Crystal	System	Functional	Remark	Result
gaseous SnCl(OEt)	name: chloro(ethoxo)tin	G0W0@ωB97X-D3(BJ)//ωB97X-D3(BJ)	-	binding energy of the occupied level numbered 1 from the HOMO, degenerate sets counted once 10.0 eV
gaseous GaCpCl2	name: dichloro(cyclopentadienyl)gallium	G0W0@ωB97X-D3(BJ)//ωB97X-D3(BJ)	-	binding energy of the occupied level numbered 1 from the HOMO, degenerate sets counted once 9.4 eV
gaseous HfF2Cl2	name: dichlorodifluorohafnium	G0W0@ωB97X-D3(BJ)//ωB97X-D3(BJ)	not checked against measurements	binding energy of the occupied level numbered 1 from the HOMO, degenerate sets counted once 12.4 eV; binding energy of the occupied level numbered 2 from the HOMO, degenerate sets counted once 12.8 eV; binding energy of the occupied level numbered 3 from the HOMO, degenerate sets counted once 13.1 eV; binding energy of the occupied level numbered 4 from the HOMO, degenerate sets counted once 13.6 eV; binding energy of the occupied level numbered 5 from the HOMO, degenerate sets counted once 14.1 eV; binding energy of the occupied level numbered 6 from the HOMO, degenerate sets counted once 15.4 eV
gaseous SiMe(OEt)	name: ethoxo(methyl)silicon	G0W0@ωB97X-D3(BJ)//ωB97X-D3(BJ)	-	binding energy of the occupied level numbered 1 from the HOMO, degenerate sets counted once 8.5 eV; binding energy of the occupied level numbered 2 from the HOMO, degenerate sets counted once 11.3 eV; binding energy of the occupied level numbered 3 from the HOMO, degenerate sets counted once 11.8 eV; binding energy of the occupied level numbered 4 from the HOMO, degenerate sets counted once 12.9 eV; binding energy of the occupied level numbered 5 from the HOMO, degenerate sets counted once 13.6 eV; binding energy of the occupied level numbered 6 from the HOMO, degenerate sets counted once 14.0 eV
gaseous GaBrI	name: bromoiodogallium	G0W0@ωB97X-D3(BJ)//ωB97X-D3(BJ)	not checked against measurements	binding energy of the occupied level numbered 1 from the HOMO, degenerate sets counted once 8.6 eV; binding energy of the occupied level numbered 2 from the HOMO, degenerate sets counted once 10.1 eV; binding energy of the occupied level numbered 3 from the HOMO, degenerate sets counted once 10.3 eV; binding energy of the occupied level numbered 4 from the HOMO, degenerate sets counted once 11.1 eV; binding energy of the occupied level numbered 5 from the HOMO, degenerate sets counted once 11.3 eV; binding energy of the occupied level numbered 6 from the HOMO, degenerate sets counted once 11.4 eV
gaseous GeH2(py)	name: dihydrido(pyridine)germanium	G0W0@ωB97X-D3(BJ)//ωB97X-D3(BJ)	-	binding energy of the occupied level numbered 1 from the HOMO, degenerate sets counted once 7.6 eV; binding energy of the occupied level numbered 2 from the HOMO, degenerate sets counted once 9.9 eV; binding energy of the occupied level numbered 3 from the HOMO, degenerate sets counted once 10.5 eV; binding energy of the occupied level numbered 4 from the HOMO, degenerate sets counted once 11.6 eV; binding energy of the occupied level numbered 5 from the HOMO, degenerate sets counted once 11.6 eV; binding energy of the occupied level numbered 6 from the HOMO, degenerate sets counted once 13.9 eV
gaseous NH2I	name: iodoamine	G0W0@ωB97X-D3(BJ)//ωB97X-D3(BJ)	-	binding energy of the occupied level numbered 1 from the HOMO, degenerate sets counted once 9.4 eV; binding energy of the occupied level numbered 2 from the HOMO, degenerate sets counted once 10.1 eV; binding energy of the occupied level numbered 3 from the HOMO, degenerate sets counted once 12.0 eV; binding energy of the occupied level numbered 4 from the HOMO, degenerate sets counted once 14.2 eV; binding energy of the occupied level numbered 5 from the HOMO, degenerate sets counted once 17.2 eV
gaseous Ta(SiCl3)Cl4	name: tetrachloro(trichlorosilyl)tantalum	G0W0@ωB97X-D3(BJ)//ωB97X-D3(BJ)	not checked against measurements	binding energy of the occupied level numbered 1 from the HOMO, degenerate sets counted once 9.8 eV; binding energy of the occupied level numbered 2 from the HOMO, degenerate sets counted once 11.6 eV; binding energy of the occupied level numbered 3 from the HOMO, degenerate sets counted once 12.0 eV; binding energy of the occupied level numbered 4 from the HOMO, degenerate sets counted once 12.3 eV; binding energy of the occupied level numbered 5 from the HOMO, degenerate sets counted once 12.8 eV; binding energy of the occupied level numbered 6 from the HOMO, degenerate sets counted once 13.3 eV
gaseous RuCl2Br2	name: dibromodichlororuthenium	G0W0@ωB97X-D3(BJ)//ωB97X-D3(BJ)	not checked against measurements	binding energy of the occupied level numbered 1 from the HOMO, degenerate sets counted once 9.6 eV; binding energy of the occupied level numbered 2 from the HOMO, degenerate sets counted once 11.0 eV; binding energy of the occupied level numbered 3 from the HOMO, degenerate sets counted once 11.3 eV; binding energy of the occupied level numbered 4 from the HOMO, degenerate sets counted once 11.4 eV; binding energy of the occupied level numbered 5 from the HOMO, degenerate sets counted once 12.3 eV; binding energy of the occupied level numbered 6 from the HOMO, degenerate sets counted once 12.5 eV
gaseous CoF(OH)	name: fluoro(hydroxo)cobalt	G0W0@ωB97X-D3(BJ)//ωB97X-D3(BJ)	not checked against measurements	binding energy of the occupied level numbered 1 from the HOMO, degenerate sets counted once 10.8 eV; binding energy of the occupied level numbered 2 from the HOMO, degenerate sets counted once 11.1 eV; binding energy of the occupied level numbered 3 from the HOMO, degenerate sets counted once 11.4 eV; binding energy of the occupied level numbered 4 from the HOMO, degenerate sets counted once 11.8 eV; binding energy of the occupied level numbered 5 from the HOMO, degenerate sets counted once 12.1 eV; binding energy of the occupied level numbered 6 from the HOMO, degenerate sets counted once 12.4 eV
gaseous NiCl2(SMe2)	name: dichloro(dimethyl sulfide)nickel	G0W0@ωB97X-D3(BJ)//ωB97X-D3(BJ)	not checked against measurements	binding energy of the occupied level numbered 1 from the HOMO, degenerate sets counted once 9.7 eV; binding energy of the occupied level numbered 2 from the HOMO, degenerate sets counted once 10.1 eV; binding energy of the occupied level numbered 3 from the HOMO, degenerate sets counted once 10.5 eV; binding energy of the occupied level numbered 4 from the HOMO, degenerate sets counted once 10.8 eV; binding energy of the occupied level numbered 5 from the HOMO, degenerate sets counted once 10.8 eV; binding energy of the occupied level numbered 6 from the HOMO, degenerate sets counted once 11.1 eV
gaseous TiH3Cl	name: chlorotrihydridotitanium	G0W0@ωB97X-D3(BJ)//ωB97X-D3(BJ)	not checked against measurements	binding energy of the occupied level numbered 1 from the HOMO, degenerate sets counted once 11.6 eV; binding energy of the occupied level numbered 2 from the HOMO, degenerate sets counted once 12.2 eV; binding energy of the occupied level numbered 3 from the HOMO, degenerate sets counted once 12.6 eV; binding energy of the occupied level numbered 4 from the HOMO, degenerate sets counted once 13.6 eV; binding energy of the occupied level numbered 5 from the HOMO, degenerate sets counted once 24.8 eV